DFT results

NiSBr (space group Pmmn) by PBE+D2 => mean density of states in a window of roughly ±0.2 eV centred on EF 0.549 states/eV per atom
Lu (lutetium) (space group Fm-3m) by GGA-PBE => mean density of states in a window of roughly ±0.2 eV centred on EF 1.543 states/eV per atom, average band velocity magnitude at EF 3.389 10⁵ m/s, G_Hill 26.28 GPa, polycrystalline Young's modulus (Hill) 65.64 GPa, c11 69.50 GPa, c12 30.59 GPa; vs lab value: Lu (hcp, P63/mmc): shear modulus = 27.1 GPa (300 K), Young's modulus = 68.6 GPa (300 K)
EuO (space group Fm-3m), +1% uniaxial strain along [111] by LAK (remark: doubtful) => mean density of states in a window of roughly ±0.2 eV centred on EF 0.415 states/eV per atom, near-EF spin polarization 90.44 %
LiPd₂Sn (space group Fm-3m) by GGA-PBE => mean density of states in a window of roughly ±0.2 eV centred on EF 0.410 states/eV per atom, average band velocity magnitude at EF 8.523 10⁵ m/s, free-carrier plasma energy averaged over all directions 7.231 eV, ρ0λ averaged over transport directions 8.463 10⁻¹⁶ Ω m²
TiMo (space group Cmmm) by revPBE => mean density of states in a window of roughly ±0.2 eV centred on EF 1.219 states/eV per atom, average band velocity magnitude at EF 4.364 10⁵ m/s
NbWS3Te (space group P3m1), -0.8% biaxial strain in the (0001) plane by PBE+D3(BJ) => mean density of states in a window of roughly ±0.2 eV centred on EF 0.467 states/eV per atom, E_strain 2.040 meV atom⁻¹, average in-plane stress (tensile positive) -1.938 GPa
WPI (space group P-6m2), at 4 GPa by PBE+D3(BJ) => mean density of states in a window of roughly ±0.2 eV centred on EF 0.484 states/eV per atom
hcp lithium metal by r²SCAN => mean density of states in a window of roughly ±0.2 eV centred on EF 0.452 states/eV per atom, average band velocity magnitude at EF 8.703 10⁵ m/s
LaTiSi₂ (space group Pmn2₁), +1% biaxial strain in the (001) plane by GGA-PBE => mean density of states in a window of roughly ±0.2 eV centred on EF 0.710 states/eV per atom, E_strain 2.448 meV atom⁻¹, average in-plane stress (tensile positive) 2.012 GPa
Hf₂Ta₂NbC₅ (space group R-3m), +2% biaxial strain in the (0001) plane by optB88-vdW => mean density of states in a window of roughly ±0.2 eV centred on EF 0.262 states/eV per atom
CoNi₄Cu₅ (space group P-6m2) by LDA (VWN) (remark: doubtful) => mean density of states in a window of roughly ±0.2 eV centred on EF 1.137 states/eV per atom
IrCoNi2Si4 (space group Pm) by GGA-PBE => mean density of states in a window of roughly ±0.2 eV centred on EF 0.345 states/eV per atom